First-principles data

Task: estimate the transition-state theory on r2SCAN+rVV10 result for the reaction Ru(EtCp)(dmpd) → C14H19Ru* + H* (by C-H scission; Ru(EtCp)(dmpd) = (2,4-dimethylpentadienyl)(ethylcyclopentadienyl)ruthenium) at a full inhibitor layer of butylphosphonic acid (bound by BuPO3H2 → PC4H10O3* + ½ H2; 5.7 per nm²) on bare ruthenium(0001) (1.57 nm² periodic slab, gas held at 10 Pa) (remark: not checked against measurements; a surface atom is drawn up, over an unknown barrier; from a constrained structure, not a true saddle; the final products' energy is unknown; the reference layer relaxed to a lower form; with estimated vibrations).
Answer: log10(r_net / s⁻¹) per site at 150 °C, competing reactions neglected -87.6, log10(r_net / s⁻¹) per site at 250 °C, competing reactions neglected -71.1 and log10(r_net / s⁻¹) per site at 350 °C, competing reactions neglected -59.8

Task: estimate the transition-state theory on HSE06-D3(BJ)//r2SCAN+rVV10 result for the reaction O-H* + Ru(dmbd)(CO)3 → O-Ru(CO)3(dmbd·H)* (Ru(dmbd)(CO)3 = tricarbonyl(2,3-dimethylbutadiene)ruthenium) at a full inhibitor layer of bis(dimethylamino)dimethylsilane (bound by SiMe2(NMe2)2 + H* → SiC4H12N* + C2H7N; 2.1 per nm²), less one molecule per cell, on amorphous SiO2 with 4.1 OH per nm² (1.45 nm² cell, gas at 10 Pa) (remark: not checked against measurements; one patch of a glass that a learned potential made; the reference layer relaxed to a lower form; the slab has a lower form; with estimated vibrations).
Answer: log10(r_net / s⁻¹) per site at 150 °C, competing reactions neglected -21.6, log10(r_net / s⁻¹) per site at 250 °C, competing reactions neglected -18.1 and log10(r_net / s⁻¹) per site at 350 °C, competing reactions neglected -16.0

Task: estimate the transition-state theory on rev-vdW-DF2//r2SCAN+rVV10 result for the reaction Hf(OiPr)4 → Hf(OiPr)3* + OiPr* (Hf(OiPr)4 = tetraisopropoxohafnium) at a full inhibitor layer of butanethiol (bound by BuSH → C4H9S* + ½ H2; 6.1 per nm²) on bare copper(111) (1.48 nm² periodic slab, gas held at 10 Pa) (remark: not checked against measurements; a structure isn't fully relaxed; a surface atom is drawn up, over an unknown barrier; from a constrained structure, not a true saddle; its electronic state is in doubt; the final products' energy is unknown; with estimated vibrations).
Answer: log10(r_net / s⁻¹) per site at 150 °C, competing reactions neglected -46.9, log10(r_net / s⁻¹) per site at 250 °C, competing reactions neglected -38.7 and log10(r_net / s⁻¹) per site at 350 °C, competing reactions neglected -33.2

Q: What does transition-state theory on rev-vdW-DF2//r2SCAN+rVV10 give for the reaction O-H* + Ru(EtCp)2 → O-Ru(EtCp)* + EtCpH (Ru(EtCp)2 = bis(ethylcyclopentadienyl)ruthenium) at a full inhibitor layer of bis(dimethylamino)dimethylsilane (bound by SiMe2(NMe2)2 + H* → SiC4H12N* + C2H7N; 2.0 per nm²) on a-TiO2 slab with 4.1 surface OH per nm² (1.46 nm² periodic slab, gas held at 10 Pa) (remark: not checked against measurements; no saddle was found; one patch of a glass that a learned potential made; the products lie above the transition state; with estimated vibrations)?
A: The log10(r_net / s⁻¹) per site at 150 °C, competing reactions neglected is -19.2, the log10(r_net / s⁻¹) per site at 250 °C, competing reactions neglected is -14.9 and the log10(r_net / s⁻¹) per site at 350 °C, competing reactions neglected is -12.2.

Q: What does transition-state theory on r2SCAN+rVV10 give for the reaction N-H* + MoCl5 → N-MoCl4* + HCl at a full inhibitor layer of pivalic acid (bound by tBuCOOH + NH2* → C5H9O2* + NH3; 3.4 per nm²) on amorphous Si3N4 with 4.3 NH2 and 4.3 NH per nm² (1.16 nm² cell, gas at 10 Pa) (remark: not checked against measurements; from a constrained structure, not a true saddle; its edge-sharing tetrahedra may be unusually reactive; one patch of a glass that a learned potential made; the final products' energy is unknown; the slab has a lower form; with estimated vibrations)?
A: The log10(r_net / s⁻¹) per site at 250 °C, competing reactions neglected is -52.2, the log10(r_net / s⁻¹) per site at 400 °C, competing reactions neglected is -41.0 and the log10(r_net / s⁻¹) per site at 550 °C, competing reactions neglected is -33.9.

Task: estimate the transition-state theory on r2SCAN+rVV10 result for the reaction [C4H11O3P]* + Mo(PhEt)2 → [C4H11O3P]Mo(PhEt)* + PhEt (Mo(PhEt)2 = bis(ethylbenzene)molybdenum) at a full inhibitor layer of butylphosphonic acid (bound by BuPO3H2 → PC4H10O3* + ½ H2; 5.4 per nm²) on bare tungsten(110) (1.48 nm² periodic slab, gas held at 10 Pa) (remark: not checked against measurements; from a constrained structure, not a true saddle; the final products' energy is unknown; with estimated vibrations).
Answer: log10(r_net / s⁻¹) per site at 150 °C, competing reactions neglected -75.1, log10(r_net / s⁻¹) per site at 250 °C, competing reactions neglected -61.4 and log10(r_net / s⁻¹) per site at 350 °C, competing reactions neglected -52.0

Q: What does transition-state theory on optB88-vdW//r2SCAN+rVV10 give for the reaction [C5H7O2]* + WCl5 → Cl* + [C5H7O2]WCl4* at a full inhibitor layer of acetylacetone (enol) (bound by Hacac + OH* → C5H7O2* + H2O; 3.6 per nm²), less one molecule per cell, on a-Al2O3 slab with 7.2 surface OH per nm² (1.11 nm² periodic slab, gas held at 10 Pa) (remark: not checked against measurements; a surface atom is drawn up, over an unknown barrier; from a constrained structure, not a true saddle; includes a rearrangement of the surface; one patch of a glass that a learned potential made; the product can fall back, so it assumes a further step that takes 1 s; the slab has a lower form; with estimated vibrations)?
A: The log10(r_net / s⁻¹) per site at 250 °C, competing reactions neglected is -1.5, the log10(r_net / s⁻¹) per site at 400 °C, competing reactions neglected is -4.4 and the log10(r_net / s⁻¹) per site at 550 °C, competing reactions neglected is -6.2.

Task: estimate the transition-state theory on optB88-vdW//r2SCAN+rVV10 result for the reaction [O]* + Mo(CO)6 → [O]Mo(CO)5* + CO at a full inhibitor layer of butanoic acid (bound by nPrCOOH → C4H7O* + O* + ½ H2; 3.9 per nm²) on bare molybdenum(110) (1.54 nm² periodic slab, gas held at 10 Pa) (remark: not checked against measurements; an unconfirmed saddle; the separated products may be too high; with estimated vibrations).
Answer: log10(r_net / s⁻¹) per site at 150 °C, competing reactions neglected -18.5, log10(r_net / s⁻¹) per site at 250 °C, competing reactions neglected -15.7 and log10(r_net / s⁻¹) per site at 350 °C, competing reactions neglected -13.7

Q: What does transition-state theory on ωB97M-V//r2SCAN+rVV10 give for the reaction HfCl4 → HfCl3* + Cl* at a full inhibitor layer of trimethoxy(phenyl)silane (bound by SiPh(OMe)3 + H* → SiC8H11O2* + CH4O; 2.5 per nm²) on a-HfO2 slab with 6.7 surface OH per nm² (1.19 nm² periodic slab, gas held at 10 Pa) (remark: not checked against measurements; an unconfirmed saddle; one patch of a glass that a learned potential made; the product can fall back, so it assumes a further step that takes 1 s; with estimated vibrations)?
A: The log10(r_net / s⁻¹) per site at 150 °C, competing reactions neglected is -16.5, the log10(r_net / s⁻¹) per site at 250 °C, competing reactions neglected is -15.9 and the log10(r_net / s⁻¹) per site at 350 °C, competing reactions neglected is -15.5.

Q: What does transition-state theory on rev-vdW-DF2//r2SCAN+rVV10 give for the reaction [C4H9S]* + Hf(NMe2)4 → NMe2* + [C4H9S]Hf(NMe2)3 (Hf(NMe2)4 = tetrakis(dimethylamido)hafnium) at a full inhibitor layer of butanethiol (bound by BuSH → C4H9S* + ½ H2; 5.6 per nm²) on bare (100) face of TiN (1.78 nm² periodic slab, gas held at 10 Pa) (remark: not checked against measurements; from a constrained structure, not a true saddle; its electronic state is in doubt; the final products' energy is unknown; the reference layer relaxed to a lower form; with estimated vibrations)?
A: The log10(r_net / s⁻¹) per site at 150 °C, competing reactions neglected is -87.5, the log10(r_net / s⁻¹) per site at 250 °C, competing reactions neglected is -72.2 and the log10(r_net / s⁻¹) per site at 350 °C, competing reactions neglected is -61.8.